Simulation summary

zinc-blende BePo (F-43m), neutral Po interstitial, 32-atom cell by PBEsol (remark: doubtful: the moment doesn't fit the electron count, so bands are partly filled on this k-mesh) => total spin magnetic moment of the cell 0.963 μ_B, maximum spin magnetic moment on a single atom 0.142 μ_B
YC3O6H3 (R3m), N substituting for O (2-fold site), 1 in 12 by PBEsol => total spin magnetic moment of the cell 1 μ_B, maximum spin magnetic moment on a single atom 0.378 μ_B
Cs2Ni3S4 (P63/mmc), Ni-site Bi (Bi(Ni)), 1 in 12 by BLYP (remark: doubtful: the moment doesn't fit the electron count, so bands are partly filled on this k-mesh) => total spin magnetic moment of the cell 0.608 μ_B, maximum spin magnetic moment on a single atom 0.178 μ_B
LiLa2FeO6 (R-3), Fe-site In (In(Fe)), 1 in 4 by PBEsol+SOC (remark: not the ground state) => total spin magnetic moment of the cell 6.985 μ_B, maximum spin magnetic moment on a single atom 2.284 μ_B, maximum absolute m_orb over all atomic sites 0.005 μ_B
LiH3N3C3O3Cl (R3m), Cl-site S (S(Cl)), 1 in 4 by PBEsol+SOC => total spin magnetic moment of the cell 0.998 μ_B, maximum spin magnetic moment on a single atom 0.502 μ_B, maximum absolute m_orb over all atomic sites 0.001 μ_B
K2PtI6 (P4/mnc), I-site Se (Se(I)) (5-fold site), 1 in 24 by LDA => total spin magnetic moment of the cell 1 μ_B, maximum spin magnetic moment on a single atom 0.638 μ_B
MnPt8 (I4/mmm), neutral Mn-on-Pt antisite (next to 1 Mn and 11 Pt), 27-atom cell by BEEF-vdW (remark: doubtful) => total spin magnetic moment of the cell 17.57 μ_B
LiNbO3-type MgTiO3, Ti-site Mn (Mn(Ti)), 1 in 8 by r2SCAN => total spin magnetic moment of the cell 3 μ_B, maximum spin magnetic moment on a single atom 2.596 μ_B
Cd2Zn2Se3Te (Pm), Se-site As (As(Se)) (site 5 of 6), 1 in 12 by PBEsol (remark: doubtful) => total spin magnetic moment of the cell 0.333 μ_B, maximum spin magnetic moment on a single atom 0.093 μ_B
In3GaSe4 (P-1), Cd substituting for In (site 3 of 3), 1 in 12 by HSE06+D3(BJ) (remark: doubtful) => total spin magnetic moment of the cell 0.500 μ_B, maximum spin magnetic moment on a single atom 0.060 μ_B
MgO (Fm-3m), Mg-site Co (Co(Mg)), 1 in 27 by r2SCAN => total spin magnetic moment of the cell 3 μ_B, maximum spin magnetic moment on a single atom 2.608 μ_B
LaIrSbO6 (P312), neutral F interstitial (F(i)), 27-atom cell by HSE12s (remark: doubtful) => total spin magnetic moment of the cell 0.000 μ_B, maximum spin magnetic moment on a single atom 1.270 μ_B
CrAu12In3 (P4/mmm), neutral In-site vacancy (V(In)) (site 1 of 2), 32-atom cell by PBEsol (remark: doubtful) => total spin magnetic moment of the cell 8.319 μ_B
cubic BaZrO3, Zr-site La (La(Zr)), 1 in 8 by PBEsol => total spin magnetic moment of the cell 0.998 μ_B, maximum spin magnetic moment on a single atom 0.117 μ_B
Ba2TiSnO6 (Fm-3m), neutral Ti-site vacancy (V(Ti)), 40-atom cell by PBEsol+U (remark: doubtful: the moment doesn't fit the electron count, so bands are partly filled on this k-mesh) => total spin magnetic moment of the cell 3.534 μ_B, maximum spin magnetic moment on a single atom 0.301 μ_B
BaNiO3 (P63mc), Ag substituting for Ni, 1 in 6 by optB88-vdW => total spin magnetic moment of the cell 1 μ_B, maximum spin magnetic moment on a single atom 0.285 μ_B